* (1-11) ordered NiGe0.125Si0.875 surface [#2], no spin: DFT-r2SCAN work function 4.7 eV